First-principles data

* amorphous SiO2 with a surface OH density of 4.1 nm⁻², band of the antisymmetric C-H stretch of CH3 bonded to N (the highest in wavenumber of 3 such; one mode per cell) at the reacting site after the step O-H* + O-Hf(C5H5)(NMe2)2* → (O)2Hf(C5H5)(NMe2)* + HNMe2 (earlier: HfCp(NMe2)3 binds at O-H and loses NMe2 as HNMe2), 1.5 nm² cell: DFT-PBEsol (remark: not checked against measurements; one small patch, and a learned potential made the glass; the product may have lower forms) IR intensity per cell from the dynamic dipole normal to the surface 0.0 km/mol
* protonolysis reaction TiBr4(g) + HI(g) → TiBr3I(g) + HBr(g): transition-state theory with Eckart tunneling on ωB97M-V//ωB97X-D3(BJ) (remark: this method missed its lab check on rates) common logarithm of the high-pressure limiting rate coefficient in cm³ molecule⁻¹ s⁻¹ at 100 °C -23.0, common logarithm of the high-pressure limiting rate coefficient in cm³ molecule⁻¹ s⁻¹ at 200 °C -20.7, common logarithm of the high-pressure limiting rate coefficient in cm³ molecule⁻¹ s⁻¹ at 300 °C -19.1, common logarithm of the high-pressure limiting rate coefficient in cm³ molecule⁻¹ s⁻¹ at 400 °C -18.0
* the gas-phase dissociation GaMe(Me-amd) → Ga(Me-amd) + CH3, Me-amd: N,N'-dimethylacetamidinato: r2SCAN-D4//ωB97X-D3(BJ) (remark: not checked against measurements) 0 K bond dissociation energy 1.30 eV
* freestanding (100)-oriented monoclinic HfO2 (P21/c) thin film with a thickness of 6 cation layers, with 4 H2O taken up on each face per 27 Å² cell: r2SCAN+rVV10 (remark: not checked against measurements) ΔE vs. bulk m-phase (P21/c) and free H2O at 0 K -275.3 meV per cation
* amorphous TiO2 surface of 4.1 OH/nm² carrying the O-MoCl4* product of the MoCl5 step O-H* + MoCl5 → O-MoCl4* + HCl, H2 adsorbed, 1.46 nm² cell: rev-vdW-DF2//r2SCAN+rVV10 (remark: not checked against measurements; one patch of a glass that a learned potential made) energy of molecular adsorption, with negative values meaning bound -0.08 eV
* Cu (Fm-3m), randomly placed Cl atoms on Cu sites, 2.9 per 100 lattice sites, atoms at rest, averaged over directions: r2SCAN + Kubo-Greenwood on PBEsol geometries (remark: not checked against measurements) ρ0 20.6 μΩ·cm, residual electrical resistivity normalized by defect concentration 7.1 μΩ cm per % of sites
* gas-phase ion-pair formation e⁻ + 4-NCC6H4NH2 → C7H4N⁺ (SMILES N#Cc1cc[c]cc1) + NH2⁻ + e⁻, parent molecule: 4-aminobenzonitrile: r2SCAN-D4//ωB97X-D3(BJ) (remark: not checked against measurements) thermochemical reaction threshold ΔE(0 K) 12.67 eV
* one Al atom on free-standing graphene with a single C vacancy, at 2% biaxial tension: RPBE on r2SCAN+rVV10 geometries (remark: the same calculation in r2SCAN+rVV10 missed its lab check) binding energy at the most stable site, relative to the free atom (positive = bound) 5.36 eV, transition-state energy relative to the isolated atom, for passage through the sheet -4.47 eV, relative energy of the deepest site (zero: adatom on pristine sheet) -4.54 eV, relative energy of the pass-through transition state (zero: adatom on pristine sheet) -3.65 eV
* gas-phase addition pathway from MoOCl3 + SiH4 to MoH(SiH3O)Cl3: transition-state theory with Eckart tunneling on ωB97M-V//ωB97X-D3(BJ) (remark: not checked against measurements; may be far slower at low pressure) common logarithm of the high-pressure limiting rate coefficient in cm³ molecule⁻¹ s⁻¹ at 100 °C -24.2, common logarithm of the high-pressure limiting rate coefficient in cm³ molecule⁻¹ s⁻¹ at 200 °C -22.0, common logarithm of the high-pressure limiting rate coefficient in cm³ molecule⁻¹ s⁻¹ at 300 °C -20.5, common logarithm of the high-pressure limiting rate coefficient in cm³ molecule⁻¹ s⁻¹ at 400 °C -19.5
* non-crystalline In–Ga–Zn oxide with [In]:[Ga]:[Zn] = 1:3:2, Zn atom (bonded to 4 O at 1.90 to 2.10 Å), defect-free, quenched sample 3: LAK on r2SCAN geometries (remark: such values missed their lab check; a learned potential made the glass) ⁶⁷Zn quadrupolar coupling constant C_Q 14.9 MHz
* amorphous Si3N4 with 4.3 NH2 and 4.3 NH per nm², reaction [C2H3O2]* + Mo(MeCp)(CO)2(NO) → [C2H3O2]Mo(MeCp)(CO)(NO)* + CO (Mo(MeCp)(CO)2(NO) = dicarbonyl(methylcyclopentadienyl)(nitrosyl)molybdenum) at a full inhibitor layer of acetic acid (bound by AcOH + NH2* → C2H3O2* + NH3; 4.3 per nm²), less one molecule per cell,, 1.16 nm² cell, gas at 10 Pa: transition-state theory on r2SCAN+rVV10 (remark: not checked against measurements; its edge-sharing tetrahedra may be unusually reactive; one patch of a glass that a learned potential made; the slab has a lower form; with estimated vibrations) Arrhenius activation energy Ea with the adsorbed state as initial state, T = 250 °C 1.64 eV, base-10 logarithm of the Arrhenius A factor for reaction from the adsorbed precursor state in s⁻¹ at 250 °C 13.0, log10 k_fwd (k_fwd in s⁻¹, adsorbed reactant) at 250 °C -2.8, log10(k_rev/s⁻¹) at 250 °C 8.3, Arrhenius activation energy for desorption of the gaseous product at 250 °C 0.21 eV, log10(ν_des / s⁻¹) of the gaseous product at 250 °C 13.8
* Al(CH3)F adsorbed on the Al/Ni-terminated NiAl(110) surface: RPBE//rev-vdW-DF2 (remark: the same calculation in rev-vdW-DF2 missed its lab check) formation energy relative to Al(s), CH4(g), HF(g) and H2(g) -1.48 eV
* Mo(NtBu)2(NMe2)2 adsorbed on TiN(111), with a full layer of O in the places of the next N, coverage 0.68 per nm², intact: vdW-DF2 (remark: an idealized termination; a bond of the surface opens) min. d(N–Ti), adsorbate N to surface Ti 2.11 Å
* technetium–tungsten neutral-atom pair in isolation, lowest electronic state found, head-on collision, by centre-of-mass energy: scalar-relativistic CCSD(T) (remark: not checked against measurements; lacks spin-orbit coupling, which matters here) minimum interatomic separation R_min in a collision at 3 eV 1.590 Å, minimum interatomic separation R_min in a collision at 10 eV 1.494 Å, minimum interatomic separation R_min in a collision at 30 eV 1.351 Å, minimum interatomic separation R_min in a collision at 100 eV 1.146 Å
* the reaction HCOOH* → CHOH* + O* on Mo(110) precovered with 10.7 O per nm², 1.12 nm² cell: harmonic transition-state theory on r2SCAN+rVV10//rev-vdW-DF2 (remark: the same calculation in rev-vdW-DF2 missed its lab check on clean surfaces' barriers; the layer rearranges into a lower form than its reference; the layer has a lower arrangement that the search missed; the barrier may be far too high, as the path may not begin at the reactant's lowest pose; counts from the reactant's rearranged layer; the top may be too high, as its layer is in a higher form than the reactant's) lg(k_fwd/s⁻¹) at 200 °C -0.4, lg(k_fwd/s⁻¹) at 300 °C 1.8, lg(k_fwd/s⁻¹) at 400 °C 3.4
* reaction WSCl3(g) + e⁻ → WCl3⁺(g) + S⁻(g) + e⁻: PBE0-D3(BJ)//ωB97X-D3(BJ) (remark: not checked against measurements; a ground state's spin is unsure) thermochemical reaction threshold ΔE(0 K) 11.06 eV
* amorphous InGaZnO4 of low density (5.53 g/cm³), O atom (of a hydroxyl; neighbours Zn at 2.09 Å (which has 4 O), Ga at 2.11 Å (5 O), In at 2.15 Å (5 O); H at 0.993 Å; 0.99 Å from the defect) at interstitial H (charge +1; as a hydroxyl; nearest metals Zn at 2.5 Å, In at 2.6 Å, Zn at 2.6 Å, Ga at 2.7 Å and Zn at 2.9 Å): r2SCAN with half a core hole (remark: such values missed their lab check; a learned potential made the glass; the structure isn't a minimum in HSE06; includes a lasting rearrangement of the glass) chemical shift of the O K absorption edge onset vs. the same atom with the defect absent 1.74 eV, defect-induced shift of the same atom's O K-edge absorption centroid 1.49 eV
* gas-phase electron-impact dissociative ionization WF2Cl4 + e⁻ → F⁺ + WFCl4 + 2e⁻: r2SCAN-D4//ωB97X-D3(BJ) (remark: not checked against measurements) thermochemical reaction threshold ΔE(0 K) 21.83 eV
* 5-layer stack of BN in Ab Bc Cb Ba Ac stacking, sites lettered from the bottom, anions in capitals: r2SCAN+rVV10 unit-cell parameter frozen at the single-layer value 2.498 Å
* Al2O3/In0.5Ga0.5As(001) with the substrate ending in a cation plane, O atom (bonded to 1 Al at 1.78 Å, 1 Ga at 1.86 Å and 1 In at 2.14 Å; 0.3 Å into the In0.5Ga0.5As from the interface) in a stack: PBEsol ΔSCF on HSE06 geometries (remark: atoms' shifts narrowly missed their lab check; one small model of the interface; the alloy is an ordered stand-in; includes this model's interface dipole) O 1s core-level shift with respect to the mean binding energy in the a-Al2O3 interior -1.18 eV, ΔEB(O 1s, initial state) relative to the amorphous Al2O3 interior mean 0.02 eV, total minus initial-state O 1s core-level shift (both relative to the mean line inside the amorphous Al2O3) -1.20 eV
* gas-phase dissociative electron attachment e⁻ + SnMe2(vinyl) → SnMe(vinyl)⁻ + CH3: CCSD(T)//ωB97X-D3(BJ) (remark: not checked against measurements) thermochemical reaction threshold ΔE(0 K) 0.66 eV
* clean m-ZrO2(-111), surface Zr atom (bonded to 6 O, and to Cl of the adsorbate; 0.9 Å below the adsorbate-free surface's top heavy atom) beside the adsorbed product of the step MoO2Cl2 → MoO2Cl* + Cl*, coverage 0.75 per nm²: r2SCAN ΔSCF on r2SCAN+rVV10 geometries (remark: its lab check passed, but had no case like this; its calibration, in a metal, may not carry over; the product may have lower forms; less sure for a transition metal in a compound) Zr 3d5/2 BE (vs. E_vac of the adsorbate-free surface, one-point calibration to experiment) 187.12 eV
* 4H-carborundum, H–H complex (H_{i}–H_{i}), in its lowest form at each charge: DFT-r2SCAN (remark: the pair may not be bound; not checked against measurements) V_rel (q = -2, EF = VBM) 5.6 Å³, defect relaxation volume in charge state -2 at EF = E_CBM 4.9 Å³, linear strain dependence of the formation energy under in-plane biaxial tension on (001), defect charge -2, Fermi level pinned at the valence band edge -49 meV/%, lowest slope of formation energy vs. tensile strain among defect orientations, uniaxial stress along [100], charge -2, Fermi level at the valence band maximum -25 meV/%, max ∂E_form/∂ε for [100] uniaxial stress, tension positive, maximum taken over orientations, charge state q = -2, εF = VBM -14 meV/%
* the reaction 10/3 Al3Ti(s) + TiF4(g) → 13/3 TiAl2(s) + 4/3 AlF3(s): r2SCAN+rVV10//rev-vdW-DF2 (remark: this method missed its lab check, putting depositions too far uphill) reaction energy without zero-point or thermal corrections -4.06 eV, ΔG at 200 °C with each gas at 1 bar -2.87 eV, ΔG at 300 °C with each gas at 1 bar -2.64 eV, ΔG at 400 °C with each gas at 1 bar -2.42 eV
* ordered Hf0.5Zr0.5O2 (Pc, #7), C–vacancy complex (C_{O}–V_{O}), polar orthorhombic phase, Hf and Zr in alternate (001) planes, charge -1, spin 1/2, on the O site with 1 Hf and 2 Zr at a mean 2.11 Å and the O site with 2 Hf and 2 Zr at a mean 2.19 Å, about C1 symmetry, nucleus: O with 2 Zr at 2.06 to 2.13 Å and 1 Hf at 2.14 Å, 2.13 Å from the atom with the most spin: DD-PBE0 on HSE06 geometries (remark: this charge is never the stable one) isotropic part of the ¹⁷O hyperfine tensor -6.32 MHz, ¹⁷O anisotropic hfi parameter (A∥ − a)/2 -2.82 MHz, ¹⁷O quadrupole coupling constant 1.16 MHz, site spin magnetisation (Voronoi-cell integration) 0.042 electrons
* cobalt–cadmium neutral-atom pair in isolation, lowest electronic state found, relative to the separate atoms: scalar-relativistic r2SCAN (remark: not checked against measurements) interaction energy at a separation of 0.7 Å 594.2 eV, interaction energy at a separation of 0.8 Å 355.5 eV, interaction energy at a separation of 0.9 Å 223.7 eV
* intermediate minimum on the potential energy surface for the gas-phase ligand exchange MoO2Br2 + AlI3 → MoO2BrI + AlBrI2, singlet, with both the old and the new bonds: ωB97X-D3(BJ) aluminum–bromine distance for the bond that the reaction forms 2.38 Å, Mayer bond index of the Al-Br bond that the reaction creates 0.75
* gas-phase EI fragmentation O2CH + e⁻ → [HCO]⁺ + O + 2e⁻, parent molecule: the neutral radical of the formato ligand: B2GP-PLYP-D3(BJ)//ωB97X-D3(BJ) (remark: not checked against measurements) thermochemical reaction threshold ΔE(0 K) 12.23 eV
* SrCd2 (Imma, #74), r2SCAN structure, axes a < b < c: LAK ballistic conductance per unit area across the (111) plane 0.374 ×10¹⁵ S/m²
* wurtzite AlN(0001) film sandwiched between two Ag(111) electrodes under short-circuit boundary conditions, 8 cation planes thick, fcc Ag strained to fit the film, abrupt single-domain model, at the interface that the polarization points toward: r2SCAN+rVV10 (remark: not checked against measurements; the electrode is strained by up to 5.3%; an electrode reconstructed) number of contacts per unit area between film Al and electrode Ag atoms 20.6 per nm², closest Al(film)···Ag(electrode) contact 2.66 Å, avg. contact length, film Al to electrode Ag 2.79 Å
* SiO2 on the polar faces of 4H-SiC (model 4), C atom (bonded to 3 Si at 1.79 to 1.80 Å; 2.0 Å from the defect's centre; 5.9 Å into the 4H-SiC from the interface at the C face (000-1) of 4H-SiC) at a Si vacancy (charge -2; spin moment 2 μB; 3.9 Å into the 4H-SiC from the interface at the C face (000-1) of 4H-SiC) in a stack: HSE06 ΔSCF (remark: atoms' shifts narrowly missed their lab check; one small model of the interface; the mean of any spin-split line) EB(C 1s) − ⟨EB⟩(C 1s inside defect-free 4H-SiC) -2.53 eV
* gas-phase dissociation Mo(iPrCp)2H2⁺ → Mo(iPrCp)2H + H⁺: ωB97M-V//ωB97X-D3(BJ) (remark: not checked against measurements) fragmentation energy at 0 K 10.30 eV